Calculated properties

2H-aluminum nitride, complex formed by substitutional Y on the Al site and a vacancy on the N sublattice (Y(Al)–V(N)), charge +2, spin 1/2, about Cs symmetry, nucleus: Al with 3 N at 1.82 to 1.85 Å, with the most spin, mean of 2 alike | PBEsol on HSE06 geometries (remark: the isotropic part lacks core polarization) | a_iso(²⁷Al) 76.0 MHz | b(²⁷Al) = (A∥ − A_iso)/2 14.0 MHz
Pd interface diffusion at the Cu(111) ∥ Ru(0001) CSL interface, 13:12 interface supercell, azimuthal rotation 16.1°, misfit strain of -2.7% and -2.7% taken up by Ru | r²SCAN (remark: this method missed its lab check; an idealized interface) | Ea along [-101], with any defect formation energy included 1.66 eV | Ea along [1-21], with any defect formation energy included 1.66 eV | change in diffusion activation energy from bulk to boundary (direction of lowest activation energy) -0.41 eV | activation energy of the triple product sδD_gb minus that of bulk diffusion (easiest direction) -0.39 eV